1. Hf2TiCr2N5 (Imm2, No. 44): PBEsol net magnetization 0.36 Bohr magnetons per atom
2. Hf6C5 (R-3m), neutral Hf vacancy (site 1 of 3), 33-atom cell, C-rich: HSE06 (remark: doubtful: it includes the strain energy of another functional's geometry) defect formation energy 1.44 eV
3. Ga3BP4 (P-4m2, No. 115), Zn replacing Ga (ZnGa) (site 2 of 2), 1 in 12: PBEsol+U calculated largest energy gap near the Fermi level 0.445 eV, calculated HOMO-LUMO gap 0.000 eV
4. GaV2C (P63/mmc, No. 194), Br replacing C (Br_{C}), 1 in 8: HSE06 N(E) within ~0.4 eV of E_F 0.402 states/eV per atom
5. WNbCl8 (C2, No. 5): LDA volume 20.6 Å3/atom
6. Ga4Al4P7As (R3m), Zn substituting for Al (site 4 of 4), 1 in 12: HSE06 calculated largest energy gap near the Fermi level 1.942 eV, calculated HOMO-LUMO gap 0.000 eV
7. ScTiCu4In2 (P4/mmm), neutral In vacancy (site 1 of 2), 32-atom cell, from the pure elements: r²SCAN defect formation energy 2.32 eV
8. Al5Ni2Ti(1 0 0) (I4/mmm, No. 139), 7.8 Å film: r²SCAN calculated VBM–CBM gap 0.00 eV
9. Pt3S3Te2Se (Cm): r2SCAN+D3(BJ) bulk modulus 50 GPa
10. GdH3 (P-3c1), neutral H vacancy (5-fold site), 24-atom cell: HSE06 (remark: doubtful) spin polarisation in the vicinity of the Fermi level 73.24 %
11. Sc6C2Bi3 (I4/mmm, No. 139): PBEsol min. optical phonon freq. at Γ (imag. as negative) 45.45 cm-1
12. Hf2BN(0 0 1) (Cmcm, No. 63), 9.5 Å film: PBEsol work function Φ 3.62 eV
13. CuBa2O3 (Immm, No. 71), Bi replacing Cu (BiCu), 20% Bi: HISS (remark: doubtful: the cells may differ in a second way, such as a distortion that only some of them made, so their differences needn't come from the stated change) N(E) within ~0.4 eV of E_F 0.109 states/eV per atom
14. TaMoCN (P-3m1), neutral O interstitial, 32-atom cell, from the pure elements: r²SCAN defect formation energy 0.84 eV
15. AlPd3 (P4/mbm, No. 127): LDA N(E) within ~0.4 eV of E_F 0.582 states/eV per atom
16. InAg8Au2(1 1 0) (C2/m, No. 12), 7.9 Å film: SevenNet-0 (machine-learned potential) specific surface energy 0.85 J m⁻²
17. GaCuNiLa(11-20) (R3m, No. 160), 6.3 Å film: HSE06 work function Φ 3.37 eV
18. Cu3Ag7 (Amm2, No. 38): EAM (force field) volume 15.5 Å3/atom
19. AlFe2Si (Pm-3m, No. 221): AM05 N(E) within ~0.4 eV of E_F 0.851 states/eV per atom
20. Nb3S4 (P63/m), Pd substituting for Nb, 1 in 12: PBEsol ΔE_sub 2.49 eV
21. Cu4Co3(11-20) (R3m, No. 160), 6.2 Å film: r2SCAN+rVV10 work function Φ 4.47 eV
22. ordered Mg0.4Zn0.6S0.2Se0.8 (Imm2, No. 44): PBEsol bulk modulus 59 GPa
23. Fe12Al3Ga (Imm2): PBEsol+DMFT maximum long-time d-shell magnetic moment in the paramagnetic phase 1.446 Bohr magnetons, largest equal-time local magnetic moment of any d shell 2.167 Bohr magnetons, quasiparticle mass renormalisation 3.456
24. ordered Mg0.4Cd0.6Se0.4Te0.6 (Imm2, No. 44), neutral Te vacancy (VTe) (next to 4 Mg), 30-atom cell, from the pure elements: PBEsol defect formation energy 3.27 eV
25. ZnNiIrBa(11-20) (R3m, No. 160), 6.4 Å film: PBEsol (remark: doubtful: the cells may differ in a second way, such as a distortion that only some of them made, so their differences needn't come from the stated change) specific surface energy 1.14 J m⁻²
26. ZnYPS (R-3m, No. 166), ultrathin sheet, 1 layer: r2SCAN+D3(BJ) cleavage energy E_cl 0.30 J m⁻²
27. PtSrBaGe(11-20) (R3m, No. 160), 6.6 Å film: LDA N(E) within ~0.2 eV of E_F 0.938 states/eV per atom
28. Sn3VSSe7 (Cm, No. 8), ultrathin sheet, 2 layers: r2SCAN+D3(BJ) (remark: doubtful) work function Φ 5.82 eV
29. Co4Sb4Te3S (P1): HSE06 (remark: doubtful: it includes the strain energy of another functional's geometry) excess enthalpy over a mechanical mixture of P21/c CoSbS and P21/c CoSbTe 43.77 meV/atom
30. fluorite-type Sn2Pt (Fm-3m, No. 225), Fe replacing Pt (FePt), 1 in 8: LDA (remark: doubtful) N(E) within ~0.4 eV of E_F 0.388 states/eV per atom
31. Mg2Rh6C (Fm-3m): HLE17 N(E) within ~0.2 eV of E_F 0.836 states/eV per atom
32. Au2Ni3CoMn2N (Fmm2, No. 42): LDA net magnetization 0.88 Bohr magnetons per atom